{"formula": "gas-phase reaction HfCpCl3 + SiH3NHSiH3 → Hf(N(SiH3)2)Cl3 + CpH", "case": "second reactant: a molecular model of an imide bridge; surface modeled: silicon nitride", "xc": "ωB97X-D3(BJ)", "entropy of reaction at 298 K and 1 bar [J/(mol K)]": -11.2, "ZPE contribution to the enthalpy of reaction [kJ mol⁻¹]": -2.9}
{"formula": "an adlayer of CH3O on Al-terminated Al3Ti(110)", "case": "1.4 nm² cell", "xc": "rev-vdW-DF2", "remark": "not checked against measurements; the surface itself rearranges; at best metastable in rev-vdW-DF2", "average formation energy per adsorbate at a coverage of 10.7 nm⁻², relative to gas-phase CH4, H2O and H2 [eV]": -0.09}
{"formula": "vacuum-separated HfO2 (110) slab containing 6 cation planes and constructed from the tetragonal structure (space group P42/nmc)", "case": "indexed with a = 3.6 Å, b = 3.6 Å, c = 5.2 Å, coverage of 1 HF per 26 Å² on each surface", "xc": "HSE06 on r²SCAN+rVV10 geometries", "remark": "this method missed its lab check; it may have no barrier to the lower form; sensitive to the arrangement of H; only metastable; the k-mesh can miss a band edge", "bulk-referenced ionization potential (average of the two surfaces) [eV]": 8.96}
{"formula": "amorphous SiO2 with 4.1 OH per nm²", "case": "reaction [CHO2]* + MoCl5 → Cl* + [CHO2]MoCl4 at a full inhibitor layer of HCOOH (bound by HCOOH + OH* → CHO2* + H2O; 4.1 per nm²), less one molecule per cell,, 1.45 nm² cell", "xc": "rev-vdW-DF2//r²SCAN+rVV10", "remark": "not checked against measurements; one patch of a glass that a learned potential made; the slab has a lower form", "energy of the adsorbed products relative to the separated reactants [eV]": -0.29}
{"formula": "magnesium oxide", "case": "As incorporated on the Mg sublattice, best-case growth conditions for incorporation, μ_As = 0 eV and μ_Mg = -3.64 eV with the elemental standard states as zero", "xc": "r²SCAN with HSE06 band edges", "remark": "an unsure finite-size correction; not checked against measurements", "energy of formation for net charge +3 with the electron chemical potential at the VBM [eV]": -5.39, "energy of formation for net charge -3 with the electron chemical potential at the VBM [eV]": 22.76}
{"formula": "CoSi2", "sg": "Fm-3m", "case": "free-standing 0.61 nm thick (111) film, 6 atomic layers, both faces Si-terminated and cut 0.77 Å above the next Co layer, with 8.2 H atoms/nm² adsorbed in an ordered layer on the top face, 300 K, current along [1-21]", "xc": "RPBE on rescaled r²SCAN geometries", "remark": "not checked against measurements", "Sharvin conductance per unit width [G₀/nm]": 4.10, "conductance per unit cross-section in the ballistic limit [×10¹⁵ S/m²]": 0.511, "ballistic conductance per unit area relative to bulk": 0.641, "relative conductivity σ/σ_bulk (constant-τ approximation, same τ for both)": 0.675, "ballistic conductance normalized to the clean-film value in the same crystallographic direction": 0.508}
{"formula": "RuAl", "sg": "Pm-3m", "case": "Ta on Al's site at the antiphase boundary on (110), with a shift of 1/2[1-11], after sliding sideways from the ideal structure", "xc": "r²SCAN", "Q_Bader(Ta), site nearest the fault plane [e]": 1.26, "nearest-neighbour distance of Ta at the site closest to the fault plane [Å]": 2.564, "d_NN(Ta) far from the fault [Å]": 2.622, "relaxation volume at a bulk-like site far from the fault plane [Å³]": 5.2}
{"formula": "intermediate of the gas-phase ligand exchange WOCl4 + Al(N(CH3)2)3 → WO(N(CH3)2)Cl3 + Al(N(CH3)2)2Cl", "case": "singlet spin state, old bonds retained alongside the new", "xc": "r²SCAN-D4//ωB97X-D3(BJ) (ωB97X-V for some structures)", "remark": "not checked against measurements", "ΔH(298 K) relative to separated reactants [kJ mol⁻¹]": -143.5}
{"formula": "a-Ta2O5 slab with 4.7 surface OH per nm²", "case": "reaction Mo(CO)6 → Mo(CO)5* + CO, supercell area 1.27 nm², p_gas = 10 Pa", "xc": "transition-state theory on HSE06-D3(BJ)//r²SCAN+rVV10", "remark": "r2SCAN+rVV10 missed its lab check on sticking probabilities; one patch of a glass that a learned potential made; the slab has a lower form", "log₁₀ of the net reaction rate per surface site (s⁻¹) at 150 °C, side reactions ignored": -4.6, "log₁₀ of the net reaction rate per surface site (s⁻¹) at 250 °C, side reactions ignored": -3.8, "log₁₀ of the net reaction rate per surface site (s⁻¹) at 350 °C, side reactions ignored": -3.2, "log₁₀ of the net reaction rate per surface site (s⁻¹) at 450 °C, side reactions ignored": -2.8}
{"formula": "gaseous IrF2(OH)⁻", "case": "doublet, anion of: difluoro(hydroxo)iridium", "xc": "r²SCAN-D4//ωB97X-D3(BJ)", "electronic energy of the S = 3/2 state relative to the S = 1/2 state [eV]": 0.04}
{"formula": "HCl on Cu(111)", "xc": "rev-vdW-DF2", "remark": "this method missed its lab check", "adsorption energy E_ads (negative = bound) [eV]": -0.19}
{"formula": "o-Hf0.5Zr0.5O2(100) on a-SiO2", "case": "O atom (bonded to 2 Hf at 2.13 to 2.22 Å and 2 Zr at 2.20 to 2.26 Å; 4.9 Å from the defect's centre; 2.4 Å into the orthorhombic Hf0.5Zr0.5O2 from the interface) at an O vacancy (charge 0; 2.1 Å into the amorphous SiO2 from the interface) in a stack", "xc": "r²SCAN ΔSCF on HSE06 geometries", "remark": "atoms' shifts narrowly missed their lab check; one small model of the interface; the alloy is an ordered stand-in", "core-level O 1s binding-energy shift (relative to the mean line inside the orthorhombic Hf0.5Zr0.5O2 without the defect) [eV]": 0.25}
{"formula": "1 ML H(fcc)/Ru(0001)", "case": "Cl atom (in ClF; bonded to F, and to Ru of the surface) of reacted ClF3 (split into ClF2 (on Ru) and F (on Ru)), adsorption density 0.99 nm⁻²", "xc": "r²SCAN ΔSCF on r²SCAN+rVV10 geometries", "remark": "not checked against measurements; other products may be lower", "Cl 2p3/2 BE shift from Cl with 3 bonded F neighbors in ClF3 vapor (WF of the adsorbate-free surface added) [eV]": -8.54, "Cl 2p3/2 BE shift due to initial-state effects, relative to Cl with bonds to 3 F in ClF3 vapor, with the adsorbate-free surface's WF added [eV]": -4.18, "screening contribution to the Cl 2p3/2 binding energy shift with respect to Cl bound to 3 F in gaseous ClF3, with the work function of the adsorbate-free surface added [eV]": -4.36}
{"formula": "clean (110) facet of Mo", "case": "reaction MoO2Cl2 → MoOCl2* + O* at a full inhibitor layer of aniline (bound by aniline → C6H6N* + ½ H2; 2.6 per nm²), supercell area 1.54 nm², p_gas = 10 Pa", "xc": "transition-state theory on optB88-vdW//r²SCAN+rVV10", "remark": "not checked against measurements; the inhibitors move aside, over an unknown barrier; with estimated vibrations", "log10 of the reverse rate constant in s⁻¹ at 400 °C": 11.9}
{"formula": "a-InGaZnO (In:Ga:Zn = 10:1:1)", "case": "O atom (bonded to 3 In and 1 Zn at 1.97 to 2.43 Å), quenched structure 3, no defects", "xc": "r²SCAN", "remark": "such values missed their lab check; a learned potential made the glass", "¹⁷O quadrupolar coupling constant C_Q [MHz]": 3.10, "quadrupole asymmetry parameter η": 0.70}
{"formula": "fragmentation of an isolated B(SH)3 molecule into B(SH)2⁻ and SH upon electron attachment", "xc": "r²SCAN-D4//ωB97X-D3(BJ)", "remark": "not checked against measurements", "thermochemical threshold at 0 K [eV]": 3.12}
{"formula": "a-InGaZnO (In:Ga:Zn = 3:1:2)", "case": "Zn atom (bonded to 4 O at 1.87 to 2.02 Å), quenched structure 2, no defects", "xc": "r²SCAN with semicore states", "remark": "such values missed their lab check; a learned potential made the glass", "⁶⁷Zn NQCC (C_Q) [MHz]": -30.5}
{"formula": "a-InGaZnO4 (cooling rate 270 K/ps)", "case": "In atom (neighbours O at 2.13, 2.14, 2.15, 2.17, 2.23 and 2.51 Å; nearest metal Zn at 2.99 Å; 3.74 Å from the defect) at an O vacancy (charge +1; the missing O was bonded to 2 In, 1 Ga and 1 Zn; nearest metals Ga at 1.9 Å, Zn at 2.0 Å, In at 2.2 Å, In at 2.3 Å and Ga at 3.7 Å)", "xc": "r²SCAN", "remark": "a learned potential made the glass; it may ionize in a larger cell; this form is never the stable one in HSE06", "site-projected s spin magnetisation (PAW sphere) [electrons]": 0.007, "spin-up minus spin-down p occupancy of the atom's PAW sphere [electrons]": 0.002, "l = 2 spin population in the atom's PAW augmentation sphere [electrons]": 0.000}
{"formula": "silicon", "case": "defect pair of a F interstitial and a Se substitutional, charge +1, atom: F with 1 Si at 1.62 Å, part of the defect", "xc": "r²SCAN ΔSCF", "remark": "such values missed their lab check, which had only other elements; one k-point can split like atoms by about 0.3 eV", "F 1s BE shift referenced to the F_i defect with charge +1 [eV]": -2.09, "initial-state component of the F 1s XPS chemical shift, referenced to the fluorine interstitial in the +1 charge state [eV]": -2.26, "final-state relaxation contribution to the F 1s BE shift (reference: F interstitial at charge +1) [eV]": 0.17}
{"formula": "wurtzite AlN", "sg": "P63mc", "case": "Ir on Al's site, charge +2", "xc": "r²SCAN", "smallest eigenvalue of the on-site force-constant matrix of Ir [eV/Å²]": 16.1, "middle eigenvalue of the on-site force-constant matrix of Ir [eV/Å²]": 31.6, "on-site IFC of Ir (stiffest axis) [eV/Å²]": 31.6}
{"formula": "porous OSG (SiCOH) network of composition Si27C18O45H54 with three Si atoms for every two methyl groups", "case": "reaction Si-O + HCl → Si-Cl + H-O of one molecule with one Si-O bond, for one representative 1.62 Å Si–O bond, attacked Si coordinated by 3 O and 1 C, leaving O by 2 Si, Si–O–Si angle 141°", "xc": "PBE0-D3(BJ) on r²SCAN+rVV10 geometries", "remark": "the same calculation in r2SCAN+rVV10 missed its lab check on reaction energies; the glass is a bond-switching model", "net reaction energy E_rxn (reference: molecule in vacuum and empty glass matrix, negative values favorable) [eV]": 0.34}
{"formula": "a-InGaZnO (In:Ga:Zn = 2:2:1)", "case": "In atom (bonded to 6 O at 2.10 to 2.31 Å), quenched structure 4, no defects", "xc": "r²SCAN with semicore states", "remark": "such values missed their lab check, which had only other elements; a learned potential made the glass", "quadrupole coupling constant C_Q of ¹¹⁵In [MHz]": 165}
{"formula": "initially clean bixbyite In2O3(111) with 5.1 O atoms per nm² each replaced by 2 F", "case": "removal of one surface atom as InF3(g), periodic surface cell, 1.78 nm² in area", "xc": "r²SCAN+rVV10", "remark": "not checked against measurements; a rebuilt layer, which a real surface needn't reach; an upper bound", "removal energy at the easiest site found, with any ligands taken from the surface [eV]": 5.76}
{"formula": "isolated neutral Se–Tl atom pair", "case": "lowest-energy state found, classical scattering from the repulsive branch, as a function of c.m. collision energy", "xc": "scalar-relativistic CCSD(T)", "remark": "not checked against measurements", "diffusion cross section at 100 eV [Å²]": 5.06, "diffusion cross section at 300 eV [Å²]": 3.30, "diffusion cross section at 1000 eV [Å²]": 1.89, "diffusion cross section at 3000 eV [Å²]": 1.04}
{"formula": "formation of Si(OH)(CH3)(NH2)2 and SiH3(NH2) from Si(CH3)(NH2)2(NHSiH3) and H2O in aqueous solution", "case": "1 M in pure H2O, no dissociation, no explicit solvent waters", "xc": "DLPNO-CCSD(T)/CBS//B3LYP-D4 plus ωB97M-V/SMD solvation", "remark": "checked against only a few measurements", "Δ_rG(25 °C) [kJ mol⁻¹]": -39.6}
{"formula": "an isolated pair of neutral Pd and Hg atoms", "case": "lowest electronic state found, relative to the separate atoms", "xc": "scalar-relativistic LDA", "remark": "not checked against measurements", "interaction potential at an internuclear distance of 1.5 Å [eV]": 33.00, "interaction potential at an internuclear distance of 1.6 Å [eV]": 20.66, "interaction potential at an internuclear distance of 1.8 Å [eV]": 7.164, "interaction potential at an internuclear distance of 2 Å [eV]": 1.521, "interaction potential at an internuclear distance of 2.2 Å [eV]": -0.617, "interaction potential at an internuclear distance of 2.4 Å [eV]": -1.243}
{"formula": "baddeleyite (zirconia)", "case": "Ru incorporated on the Zr sublattice, charge -2, atom: O with 3 Zr at 2.12 to 2.24 Å and 1 Ru at 2.34 Å, 2.3 Å from the defect", "xc": "PBEsol ΔSCF on r²SCAN geometries", "remark": "such values missed their lab check", "O 1s XPS chemical shift vs. the equivalent site in the defect-free crystal [eV]": -0.73, "O 1s XPS chemical shift vs. the mean of all oxygen sites in the defect-free crystal [eV]": -0.50}
{"formula": "elementary step *AlF → *Al + *F on Rh(211)", "xc": "optB88-vdW//rev-vdW-DF2", "remark": "the same calculation in rev-vdW-DF2 missed its lab check", "forward activation barrier from the adsorbed reactant [eV]": 1.71, "saddle-point energy with respect to the gaseous reactant [eV]": -2.04}
{"formula": "Ti_S in free-standing monolayer 1T-SnS2", "xc": "r²SCAN+rVV10", "remark": "the same atoms are lower as another defect; such values missed their lab check", "charge-state transition level (0/+1) referenced to the VBM [eV]": 1.23, "charge-state transition level (0/+1) under the CBM [eV]": 0.72, "(+1/0) transition level referenced to vacuum [eV]": -5.88, "charge-state transition level (−1/0) referenced to the VBM [eV]": 1.83, "charge-state transition level (−1/0) under the CBM [eV]": 0.12, "(0/-1) transition level referenced to vacuum [eV]": -5.28}
{"formula": "a-InZnO (In:Zn = 5:1)", "case": "O atom (of those within 4 Å) whose 1s level changes most at interstitial H (charge -1)", "xc": "HSE06 ΔSCF on r²SCAN geometries", "remark": "not checked against measurements; a learned potential made the glass; without the cell's charged background, about 0.2 eV higher per unit of positive charge; some sites include a lasting rearrangement of the glass; most sites probably have a lower form", "O 1s ⟨ΔE_b⟩ over 8 sites (zero at the mean O binding energy of the film without defects) [eV]": -0.26, "shift in O 1s core-electron binding energy (ΔCEBE) from the O average of the film without defects, minimum of 8 sites [eV]": -0.65, "O 1s core-level shift (CLS) from the mean O 1s BE of the defect-free film, maximum across 8 sites [eV]": 0.16, "ΔE_B(O 1s) relative to the O average in the defect-free film (mean of the 3 sites coordinated to 3 In) [eV]": -0.50, "relative O 1s binding energy (O mean in the defect-free film set to zero), mean across the 3 sites with 3 In + 1 Zn coordination [eV]": -0.23}
{"formula": "one C atom filling a single Rh vacancy 4.3 Å beneath the Al/Rh-terminated (110) facet of RhAl", "case": "structural relaxation displaces carbon from the site", "xc": "r²SCAN+rVV10 on rescaled rev-vdW-DF2 geometries", "remark": "the same calculation in rev-vdW-DF2 missed its lab check on pure metals", "ΔE for host + CH4(g) → host with C in place of one Rh + 2 H2(g) + Rh(s) [eV]": 7.19}
{"formula": "Mo(OH)* + H* → Mo* + H2O* on Mo3Si (110), Si-terminated surface", "xc": "r²SCAN+rVV10//rev-vdW-DF2", "remark": "this method puts whole depositions too far uphill", "ΔE_r (each adsorbed species calculated separately) [eV]": 0.84}